diamond cubic Si, oxygen in an interstitial position paired with the vacancy, charge -1, spin 1/2, about C2v symmetry, nucleus: Si with 4 Si at 2.36 to 2.37 Å, 3.97 Å from the atom with the most spin, mean of 2 alike by DD-PBE0 on HSE06 geometries (remark: rough, as it's sensitive to the k-mesh; the isotropic part lacks core polarization) → Fermi-contact hyperfine coupling a for silicon-29 -16.1 MHz, axial spin-dipolar term b of the ²⁹Si A-tensor (A∥ = a_iso + 2b) -2.88 MHz